{"formula": "H₃O⁺-assisted cleavage of the Si–O bond by H₃PO₄ in water for the Si(OH)₂F-OSiH₃ cluster model of SiO₂", "case": "associative reaction path, 1 M etchant as a preformed complex, 3 added explicit waters", "xc": "ωB97M-V/SMD//B3LYP-D4", "remark": "this method missed its lab check", "gas-phase electronic contribution to the activation free energy at 25 °C [kJ mol⁻¹]": 1.5, "continuum solvation contribution to the Gibbs energy of activation at 25 °C [kJ mol⁻¹]": -10.7, "zero-point energy contribution to the Gibbs free energy of activation at 25 °C [kJ mol⁻¹]": 12.9, "ΔH‡_thermal (25 °C, excl. ZPE) [kJ mol⁻¹]": -5.1, "entropy correction (-TΔS) to the Gibbs activation energy at 25 °C [kJ mol⁻¹]": 66.5}
{"formula": "hydrolysis of GeH₂(SiH₃)–SiH₃ (a cluster mimicking SiGe) at the Ge–Si bond promoted by HF(aq)", "case": "with 3 extra water molecules treated explicitly, 1 mol L⁻¹ etchant, direct pathway involving no adduct", "xc": "ωB97M-V/SMD//B3LYP-D4", "remark": "this method missed its lab check; ωB97M-V's barriers for Ge and SiGe are far above those from measured etch rates", "gas-phase electronic contribution to the activation free energy at 25 °C [kJ mol⁻¹]": 186.4, "continuum solvation contribution to the Gibbs energy of activation at 25 °C [kJ mol⁻¹]": -45.8, "zero-point energy contribution to the Gibbs free energy of activation at 25 °C [kJ mol⁻¹]": -7.4, "ΔH‡_thermal (25 °C, excl. ZPE) [kJ mol⁻¹]": 3.0, "entropy correction (-TΔS) to the Gibbs activation energy at 25 °C [kJ mol⁻¹]": 46.7}
{"formula": "SiH₂(OSiH₃)–OSiH₃ + HF/H₃O⁺ reaction in water (Si–O cleavage, cluster model of hydrogen silsesquioxane)", "case": "associative reaction path, 1 M etchant as a preformed complex, 3 added explicit waters", "xc": "ωB97M-V/SMD//B3LYP-D4", "remark": "this method missed its lab check", "gas-phase electronic contribution to the activation free energy at 25 °C [kJ mol⁻¹]": -21.9, "continuum solvation contribution to the Gibbs energy of activation at 25 °C [kJ mol⁻¹]": 19.6, "zero-point energy contribution to the Gibbs free energy of activation at 25 °C [kJ mol⁻¹]": 10.1, "ΔH‡_thermal (25 °C, excl. ZPE) [kJ mol⁻¹]": -2.2, "entropy correction (-TΔS) to the Gibbs activation energy at 25 °C [kJ mol⁻¹]": 60.1}
{"formula": "H₃O⁺-assisted cleavage of the Si–O bond by H₃PO₄ in water for the Si(OSiH₃)F₂-OSiH₃ cluster model of SiO₂", "case": "associative reaction path, 1 M etchant as a preformed complex, 3 added explicit waters", "xc": "ωB97M-V/SMD//B3LYP-D4", "remark": "this method missed its lab check", "gas-phase electronic contribution to the activation free energy at 25 °C [kJ mol⁻¹]": -23.8, "continuum solvation contribution to the Gibbs energy of activation at 25 °C [kJ mol⁻¹]": 18.9, "zero-point energy contribution to the Gibbs free energy of activation at 25 °C [kJ mol⁻¹]": 6.2, "ΔH‡_thermal (25 °C, excl. ZPE) [kJ mol⁻¹]": -1.7, "entropy correction (-TΔS) to the Gibbs activation energy at 25 °C [kJ mol⁻¹]": 62.2}
{"formula": "B–O bond cleavage in B(OH)₂-OSi(OH)₃ (a borosilicate glass cluster model) by HCl in aqueous solution", "case": "associative reaction path, 1 M etchant as a preformed complex, 3 added explicit waters", "xc": "ωB97M-V/SMD//B3LYP-D4", "remark": "this method missed its lab check", "gas-phase electronic contribution to the activation free energy at 25 °C [kJ mol⁻¹]": -27.2, "continuum solvation contribution to the Gibbs energy of activation at 25 °C [kJ mol⁻¹]": 60.1, "zero-point energy contribution to the Gibbs free energy of activation at 25 °C [kJ mol⁻¹]": 6.5, "ΔH‡_thermal (25 °C, excl. ZPE) [kJ mol⁻¹]": 1.9, "entropy correction (-TΔS) to the Gibbs activation energy at 25 °C [kJ mol⁻¹]": 50.1}
{"formula": "the aqueous cleavage of the Si-O bond of Si(OH)-O at a corner of the cage Si4O6, whose other corners bear H (a cluster model of SiO2) by HF with H3O⁺", "case": "3 further explicit waters, etchant at 1 mol/L, its parts already together, associative path", "xc": "ωB97M-V/SMD//B3LYP-D4", "remark": "this method missed its lab check", "gas-phase electronic contribution to the activation free energy at 25 °C [kJ mol⁻¹]": 4.5, "continuum solvation contribution to the Gibbs energy of activation at 25 °C [kJ mol⁻¹]": -23.4, "zero-point energy contribution to the Gibbs free energy of activation at 25 °C [kJ mol⁻¹]": 10.6, "ΔH‡_thermal (25 °C, excl. ZPE) [kJ mol⁻¹]": -0.9, "entropy correction (-TΔS) to the Gibbs activation energy at 25 °C [kJ mol⁻¹]": 57.7}
{"formula": "rupture of the In–O linkage in [In(OH)₃-OSi(OH)₃]⁻, a cluster model of indium silicate, on reaction with OH⁻ under aqueous conditions", "case": "extra explicit H2O: 3, etchant: 1 mol/L, reaction type: hydrolysis", "xc": "ωB97M-V/SMD//B3LYP-D4", "remark": "this method missed its lab check; continuum solvation is poor at so high a charge; the metal has fewer neighbors than in many solids, so may react far more easily than its film; the metal may hold too few waters; ωB97M-V's barriers on metals are below measured ones; forms with a further bridge, which can be much lower, were left out", "gas-phase electronic contribution to the activation free energy at 25 °C [kJ mol⁻¹]": 27.4, "continuum solvation contribution to the Gibbs energy of activation at 25 °C [kJ mol⁻¹]": 3.4, "zero-point energy contribution to the Gibbs free energy of activation at 25 °C [kJ mol⁻¹]": 2.3, "ΔH‡_thermal (25 °C, excl. ZPE) [kJ mol⁻¹]": -1.7, "entropy correction (-TΔS) to the Gibbs activation energy at 25 °C [kJ mol⁻¹]": 2.5}
{"formula": "the aqueous cleavage of the Si-N bond of Si(OH)3-N(SiH3)2 (a cluster model of silicon nitride) by OH⁻ with N(CH3)4⁺", "case": "3 further explicit waters, etchant at 1 mol/L, its parts already together, associative path", "xc": "ωB97M-V/SMD//B3LYP-D4", "remark": "this method missed its lab check; ωB97M-V's Si-N barriers are far below those from measured etch rates", "gas-phase electronic contribution to the activation free energy at 25 °C [kJ mol⁻¹]": 150.8, "continuum solvation contribution to the Gibbs energy of activation at 25 °C [kJ mol⁻¹]": -99.4, "zero-point energy contribution to the Gibbs free energy of activation at 25 °C [kJ mol⁻¹]": 3.2, "ΔH‡_thermal (25 °C, excl. ZPE) [kJ mol⁻¹]": -3.0, "entropy correction (-TΔS) to the Gibbs activation energy at 25 °C [kJ mol⁻¹]": 10.1}
{"formula": "H₃PO₄-assisted hydrolysis of the Si–O bond in Si(OH)₃-OGa(OH)₂(H₂O) (gallium silicate cluster model) in aqueous solution", "case": "1 M etchant, 3 more waters treated explicitly, associative channel", "xc": "ωB97M-V/SMD//B3LYP-D4", "remark": "this method missed its lab check; the metal has fewer neighbors than in many solids, so may react far more easily than its film; the metal may hold too few waters; forms with a further bridge, which can be much lower, were left out", "gas-phase electronic contribution to the activation free energy at 25 °C [kJ mol⁻¹]": 88.5, "continuum solvation contribution to the Gibbs energy of activation at 25 °C [kJ mol⁻¹]": -16.2, "zero-point energy contribution to the Gibbs free energy of activation at 25 °C [kJ mol⁻¹]": -1.0, "ΔH‡_thermal (25 °C, excl. ZPE) [kJ mol⁻¹]": -0.7, "entropy correction (-TΔS) to the Gibbs activation energy at 25 °C [kJ mol⁻¹]": 1.0}
{"formula": "Si–N bond cleavage in Si(NHSiH₃)(OH)₂-NHSiH₃ (silicon nitride cluster model) via acid hydrolysis with aqueous H₃O⁺", "case": "1 M etchant, 3 more waters treated explicitly, associative channel", "xc": "ωB97M-V/SMD//B3LYP-D4", "remark": "this method missed its lab check; ωB97M-V's Si-N barriers are far below those from measured etch rates", "gas-phase electronic contribution to the activation free energy at 25 °C [kJ mol⁻¹]": -92.0, "continuum solvation contribution to the Gibbs energy of activation at 25 °C [kJ mol⁻¹]": 43.8, "zero-point energy contribution to the Gibbs free energy of activation at 25 °C [kJ mol⁻¹]": 27.8, "ΔH‡_thermal (25 °C, excl. ZPE) [kJ mol⁻¹]": -10.1, "entropy correction (-TΔS) to the Gibbs activation energy at 25 °C [kJ mol⁻¹]": 77.0}
{"formula": "the aqueous oxidation of the Ge-H bond of GeH(GeH3)2-H (a cluster model of germanium) by H2O2", "case": "4 further explicit waters, etchant at 1 mol/L, one-step oxidation", "xc": "ωB97M-V/SMD//B3LYP-D4", "remark": "this method missed its lab check; B3LYP-D4 and ωB97M-V disagree, so the saddle may be misplaced; probably too high, as this functional overestimates saddles with a long O-O bond; ωB97M-V's barriers for Ge and SiGe are far above those from measured etch rates", "gas-phase electronic contribution to the activation free energy at 25 °C [kJ mol⁻¹]": 114.9, "continuum solvation contribution to the Gibbs energy of activation at 25 °C [kJ mol⁻¹]": 2.4, "zero-point energy contribution to the Gibbs free energy of activation at 25 °C [kJ mol⁻¹]": -7.2, "ΔH‡_thermal (25 °C, excl. ZPE) [kJ mol⁻¹]": 3.1, "entropy correction (-TΔS) to the Gibbs activation energy at 25 °C [kJ mol⁻¹]": 44.7}
{"formula": "breaking of the In-P bond in a cluster model of InP, InCl₂(H₂O)-PH₂, on reaction with HCl in the aqueous phase", "case": "explicit solvation by 3 extra waters, 1 molar etchant in preassociated form, bond from metal to entering group formed first", "xc": "ωB97M-V/SMD//B3LYP-D4", "remark": "this method missed its lab check; the metal has fewer neighbors than in many solids, so may react far more easily than its film; the metal may hold too few waters; ωB97M-V's barriers on metals are below measured ones", "gas-phase electronic contribution to the activation free energy at 25 °C [kJ mol⁻¹]": 72.8, "continuum solvation contribution to the Gibbs energy of activation at 25 °C [kJ mol⁻¹]": -18.3, "zero-point energy contribution to the Gibbs free energy of activation at 25 °C [kJ mol⁻¹]": -9.0, "ΔH‡_thermal (25 °C, excl. ZPE) [kJ mol⁻¹]": -2.6, "entropy correction (-TΔS) to the Gibbs activation energy at 25 °C [kJ mol⁻¹]": 6.1}
{"formula": "aqueous oxidation of the Ge-Ge bond of Ge(GeH3)(SiH3)(OH)-GeH3 (a cluster model of SiGe) by HO2⁻", "case": "single-step oxidation in 1 M etchant, 3 extra water molecules treated explicitly", "xc": "ωB97M-V/SMD//B3LYP-D4", "remark": "this method missed its lab check; ωB97M-V's barriers for Ge and SiGe are far above those from measured etch rates", "gas-phase electronic contribution to the activation free energy at 25 °C [kJ mol⁻¹]": -65.8, "continuum solvation contribution to the Gibbs energy of activation at 25 °C [kJ mol⁻¹]": 89.9, "zero-point energy contribution to the Gibbs free energy of activation at 25 °C [kJ mol⁻¹]": 3.8, "ΔH‡_thermal (25 °C, excl. ZPE) [kJ mol⁻¹]": 1.1, "entropy correction (-TΔS) to the Gibbs activation energy at 25 °C [kJ mol⁻¹]": 53.3}
{"formula": "the aqueous cleavage of the Si-Si bond of Si(SiH3)2(OH)-SiH3 (a cluster model of silicon) by water", "case": "no further explicit waters, etchant at 1 mol/L, direct path with no adduct", "xc": "ωB97M-V/SMD//B3LYP-D4", "remark": "this method missed its lab check", "gas-phase electronic contribution to the activation free energy at 25 °C [kJ mol⁻¹]": 143.7, "continuum solvation contribution to the Gibbs energy of activation at 25 °C [kJ mol⁻¹]": -28.5, "zero-point energy contribution to the Gibbs free energy of activation at 25 °C [kJ mol⁻¹]": 4.6, "ΔH‡_thermal (25 °C, excl. ZPE) [kJ mol⁻¹]": -3.3, "entropy correction (-TΔS) to the Gibbs activation energy at 25 °C [kJ mol⁻¹]": 29.8}
{"formula": "aqueous cleavage of the Si-F bond of Si(OSiH3)3-F (a cluster model of fluorinated SiO2) by water", "case": "3 additional explicit water molecules, pure water, associative mechanism", "xc": "ωB97M-V/SMD//B3LYP-D4", "remark": "this method missed its lab check", "gas-phase electronic contribution to the activation free energy at 25 °C [kJ mol⁻¹]": 78.2, "continuum solvation contribution to the Gibbs energy of activation at 25 °C [kJ mol⁻¹]": -72.4, "zero-point energy contribution to the Gibbs free energy of activation at 25 °C [kJ mol⁻¹]": 4.7, "ΔH‡_thermal (25 °C, excl. ZPE) [kJ mol⁻¹]": -6.4, "entropy correction (-TΔS) to the Gibbs activation energy at 25 °C [kJ mol⁻¹]": 62.1}
{"formula": "aqueous cleavage of the Hf-O bond of Hf(OH)3-OTi(OH)3 (a cluster model of doped or mixed HfO2) by water", "case": "hydrolyzed in pure water, 3 more waters included explicitly", "xc": "ωB97M-V/SMD//B3LYP-D4", "remark": "this method missed its lab check; the metal has fewer neighbors than in many solids, so may react far more easily than its film; the metal may hold too few waters; ωB97M-V's barriers on metals are below measured ones; forms with a further bridge, which can be much lower, were left out", "gas-phase electronic contribution to the activation free energy at 25 °C [kJ mol⁻¹]": 69.1, "continuum solvation contribution to the Gibbs energy of activation at 25 °C [kJ mol⁻¹]": 4.1, "zero-point energy contribution to the Gibbs free energy of activation at 25 °C [kJ mol⁻¹]": -1.4, "ΔH‡_thermal (25 °C, excl. ZPE) [kJ mol⁻¹]": -4.9, "entropy correction (-TΔS) to the Gibbs activation energy at 25 °C [kJ mol⁻¹]": 9.5}
{"formula": "Si(OH)₂F-OSiH₃ + NH₂OH(aq) (Si–O cleavage, attack via the etchant's O, SiO₂ cluster model)", "case": "1 M etchant, 3 more waters treated explicitly, associative channel", "xc": "ωB97M-V/SMD//B3LYP-D4", "remark": "this method missed its lab check", "gas-phase electronic contribution to the activation free energy at 25 °C [kJ mol⁻¹]": 2.3, "continuum solvation contribution to the Gibbs energy of activation at 25 °C [kJ mol⁻¹]": 4.6, "zero-point energy contribution to the Gibbs free energy of activation at 25 °C [kJ mol⁻¹]": 8.4, "ΔH‡_thermal (25 °C, excl. ZPE) [kJ mol⁻¹]": -2.9, "entropy correction (-TΔS) to the Gibbs activation energy at 25 °C [kJ mol⁻¹]": 60.5}
{"formula": "the aqueous cleavage of the Si-N bond of Si(NH2)2(OH)-NHSiH3 (a cluster model of silicon nitride) by NH2O⁻", "case": "3 further explicit waters, etchant at 1 mol/L, associative path", "xc": "ωB97M-V/SMD//B3LYP-D4", "remark": "this method missed its lab check; ωB97M-V's Si-N barriers are far below those from measured etch rates", "gas-phase electronic contribution to the activation free energy at 25 °C [kJ mol⁻¹]": 66.2, "continuum solvation contribution to the Gibbs energy of activation at 25 °C [kJ mol⁻¹]": -8.0, "zero-point energy contribution to the Gibbs free energy of activation at 25 °C [kJ mol⁻¹]": -6.1, "ΔH‡_thermal (25 °C, excl. ZPE) [kJ mol⁻¹]": -4.8, "entropy correction (-TΔS) to the Gibbs activation energy at 25 °C [kJ mol⁻¹]": 12.7}
{"formula": "Si(OSiH₃)(OH)₂-OSiH₃ + NH₂OH(aq) (Si–O cleavage, attack via the etchant's O, SiO₂ cluster model)", "case": "1 M etchant, 3 more waters treated explicitly, associative channel", "xc": "ωB97M-V/SMD//B3LYP-D4", "remark": "this method missed its lab check", "gas-phase electronic contribution to the activation free energy at 25 °C [kJ mol⁻¹]": 46.5, "continuum solvation contribution to the Gibbs energy of activation at 25 °C [kJ mol⁻¹]": -22.8, "zero-point energy contribution to the Gibbs free energy of activation at 25 °C [kJ mol⁻¹]": 9.7, "ΔH‡_thermal (25 °C, excl. ZPE) [kJ mol⁻¹]": -3.2, "entropy correction (-TΔS) to the Gibbs activation energy at 25 °C [kJ mol⁻¹]": 62.4}
{"formula": "aqueous cleavage of the Si-O bond of Si(OH)2-O in the ring Si(OH)2O(SiH2O)3 (a cluster model of SiO2) by HF with H3O⁺", "case": "associative reaction path, 1 M etchant as a preformed complex, 3 added explicit waters", "xc": "ωB97M-V/SMD//B3LYP-D4", "remark": "this method missed its lab check", "gas-phase electronic contribution to the activation free energy at 25 °C [kJ mol⁻¹]": -27.9, "continuum solvation contribution to the Gibbs energy of activation at 25 °C [kJ mol⁻¹]": 10.5, "zero-point energy contribution to the Gibbs free energy of activation at 25 °C [kJ mol⁻¹]": 16.3, "ΔH‡_thermal (25 °C, excl. ZPE) [kJ mol⁻¹]": -2.3, "entropy correction (-TΔS) to the Gibbs activation energy at 25 °C [kJ mol⁻¹]": 62.6}
{"formula": "aqueous cleavage of the Si-O bond of Si(CH2NH2)(OH)2-OSiH3 (a cluster model of a low-k film or a silane's monolayer) by HF with H3O⁺", "case": "associative reaction path, 1 M etchant as a preformed complex, 3 added explicit waters", "xc": "ωB97M-V/SMD//B3LYP-D4", "remark": "this method missed its lab check", "gas-phase electronic contribution to the activation free energy at 25 °C [kJ mol⁻¹]": 19.5, "continuum solvation contribution to the Gibbs energy of activation at 25 °C [kJ mol⁻¹]": 0.0, "zero-point energy contribution to the Gibbs free energy of activation at 25 °C [kJ mol⁻¹]": 1.1, "ΔH‡_thermal (25 °C, excl. ZPE) [kJ mol⁻¹]": -0.8, "entropy correction (-TΔS) to the Gibbs activation energy at 25 °C [kJ mol⁻¹]": 2.4}
{"formula": "the aqueous cleavage of the Si-N bond of Si(NH2)3-N(SiH3)2 (a cluster model of silicon nitride) by water (helped by F⁻)", "case": "3 further explicit waters, etchant at 1 mol/L, associative path", "xc": "ωB97M-V/SMD//B3LYP-D4", "remark": "this method missed its lab check; ωB97M-V's Si-N barriers are far below those from measured etch rates", "gas-phase electronic contribution to the activation free energy at 25 °C [kJ mol⁻¹]": 3.2, "continuum solvation contribution to the Gibbs energy of activation at 25 °C [kJ mol⁻¹]": 30.4, "zero-point energy contribution to the Gibbs free energy of activation at 25 °C [kJ mol⁻¹]": -0.8, "ΔH‡_thermal (25 °C, excl. ZPE) [kJ mol⁻¹]": -4.8, "entropy correction (-TΔS) to the Gibbs activation energy at 25 °C [kJ mol⁻¹]": 65.2}
{"formula": "nucleophilic cleavage by F⁻ of the Si–N bond in the Si(NH₂)(OH)₂-N(SiH₃)₂ cluster model of Si3N4 in aqueous media", "case": "1 M etchant, 3 more waters treated explicitly, associative channel", "xc": "ωB97M-V/SMD//B3LYP-D4", "remark": "this method missed its lab check; ωB97M-V's Si-N barriers are far below those from measured etch rates", "gas-phase electronic contribution to the activation free energy at 25 °C [kJ mol⁻¹]": -94.6, "continuum solvation contribution to the Gibbs energy of activation at 25 °C [kJ mol⁻¹]": 91.2, "zero-point energy contribution to the Gibbs free energy of activation at 25 °C [kJ mol⁻¹]": 17.3, "ΔH‡_thermal (25 °C, excl. ZPE) [kJ mol⁻¹]": -7.6, "entropy correction (-TΔS) to the Gibbs activation energy at 25 °C [kJ mol⁻¹]": 73.9}
{"formula": "HF₂⁻ attack on a Ge(OH)F₂-OGe(OH)₃ cluster representing GeO₂ with Ge–O bond rupture in aqueous medium", "case": "1 M etchant, 3 more waters treated explicitly, associative channel", "xc": "ωB97M-V/SMD//B3LYP-D4", "remark": "this method missed its lab check", "gas-phase electronic contribution to the activation free energy at 25 °C [kJ mol⁻¹]": 2.4, "continuum solvation contribution to the Gibbs energy of activation at 25 °C [kJ mol⁻¹]": 40.3, "zero-point energy contribution to the Gibbs free energy of activation at 25 °C [kJ mol⁻¹]": -3.5, "ΔH‡_thermal (25 °C, excl. ZPE) [kJ mol⁻¹]": 0.2, "entropy correction (-TΔS) to the Gibbs activation energy at 25 °C [kJ mol⁻¹]": -0.5}